r²SCAN+rVV10 with HSE06 band edges gives the Cd_i defect in MgCdSe2 (P3m1) (remark: further charges may be stable) a unpaired electrons (charge +2) of 0.00, a unpaired electrons (charge +1) of 1 and a unpaired electrons (charge 0) of 0.00. r²SCAN with HSE06 band edges gives the N_Zn defect in Zn2GaPN4 (I-4) (on the 2a site, fractional coordinates 0, 0, 0) (remark: further charges may be stable) a unpaired electrons (charge +1) of 0.00, a unpaired electrons (charge 0) of 1, a unpaired electrons (charge -1) of 0.00 and a unpaired electrons (charge -2) of 1. r²SCAN with HSE06 band edges predicts that the Al_i defect in 2H-CuAlO2 (P6_3/mmc) has a unpaired electrons (charge +3) of 0.00, a unpaired electrons (charge +2) of 1, a unpaired electrons (charge +1) of 0.00, a unpaired electrons (charge 0) of 1 and a unpaired electrons (charge -1) of 0.00. r²SCAN with HSE06 band edges predicts that the Ta_Ge defect in Ge (remark: further charges may be stable) has a unpaired electrons (charge +1) of 0.00, a unpaired electrons (charge 0) of 1 and a unpaired electrons (charge -1) of 2.